Computed values

r²SCAN run on BeSiB2N4 (I-4, no. 82) finished: bulk modulus = 310 GPa
r²SCAN+U run on LiFe2Ga2RhO8 (P43212, no. 96) finished: volume = 10.3 Å³ per atom
phonons alone in r²SCAN, at 300 K run on RbPt2Cd3 (Cmcm, no. 63) finished: mean free path of electrons at 300 K in r2SCAN = 9.1 nm
r²SCANh run on ZnInAlGeN4 (I-4, no. 82) finished: formation energy = -0.59 eV per atom
r²SCAN run on Mo3AlGe3Si2 (C2) finished: density = 7.52 g/cm³, energy above competing phases = 42 meV/atom, states at Fermi level = 0.32 per eV per atom
r²SCAN run on TmTa5B12 (Pmmm, no. 47) finished: density = 11.81 g/cm³, states at Fermi level = 0.215 per eV per atom
r²SCAN run on Ta2NiBe3 (R-3m, no. 166) finished: volume = 11.7 Å³ per atom
r²SCAN run on W5Mo4Re3C12 (Amm2) finished: volume = 10.3 Å³ per atom
r²SCAN run on Ca2CdTe3 (P-3m1, no. 164) finished: magnetic moment = 0.00 μB per atom
r²SCAN run on Sc3MgC (Pm-3m), (310) surface finished: surface energy = 1.49 J/m²
HSE06 run on KTlZnSiTe4 (I222, no. 23) finished: volume = 31.8 Å³ per atom
r²SCAN run on W2Re4Ir (Cmcm, no. 63) finished: bulk modulus = 361 GPa
r²SCAN run on Cu5Ge5Si2 (P-3m1, no. 164), spin polarization neglected finished: formation energy = 0.01 eV per atom
HSE06 run on MgZnGeO4 (Imma) finished: theoretical band gap = 4.21 eV
r²SCAN+rVV10 run on Bi3AsTe3 (P21/m) finished: volume = 33.4 Å³ per atom
G0W0 with spin-orbit coupling run on κ-Ga2O3 finished: theoretical band gap = 4.96 eV; vs lab value: band gap = 4.9 eV (κ)
HSE06 run on Li7NbO6 (R3, no. 146) finished: theoretical least direct gap = 5.61 eV
Eliashberg theory (on r²SCAN's linear response, with PBEsol's spin-orbit correction) run on Ba4PbBi5 (C2/m, no. 12), spin-orbit: if heavy finished: coherence length without defects in r2SCAN, with any correction for spin-orbit coupling = 52 nm, spread of the superconducting gap over the Fermi surface in r2SCAN, with any correction for spin-orbit coupling = 50 %, product of λ and the phonons' mean square energy in r2SCAN, with any correction for spin-orbit coupling = 42 meV²
r²SCAN+rVV10 run on InSn3Sb (Cc, no. 9) finished: density = 5.60 g/cm³, energy above competing phases = 62 meV/atom, cohesive energy = 3.15 eV/atom, states at Fermi level = 0.00 per eV per atom
r²SCAN+U run on CuPt2GaO6 (C2/m, no. 12) finished: magnetic moment = 0.00 μB per atom
r²SCAN+rVV10 run on LiInSb2 (Pca21, no. 29) finished: formation energy = -0.24 eV per atom
r²SCAN0 run on Sr3Lu4O9 (R32, no. 155) (remark: without LO-TO splitting) finished: highest zone-center phonon = 697 cm⁻¹
r²SCAN run on CsPt9CuSiAs2 (Amm2) finished: shear modulus = 47 GPa, Young's modulus = 121 GPa
a learned potential, on a structure that the potential relaxed and DFT didn't run on BeCrF4 (Pnma, no. 62) finished: volume by a learned potential, on a structure that it relaxed and DFT didn't = 12.02 Å³ per atom, formation energy by a learned potential, on a structure that it relaxed and DFT didn't = -3.093 eV per atom, energy above rivals by a learned potential, on a structure that it relaxed and DFT didn't = 23 meV per atom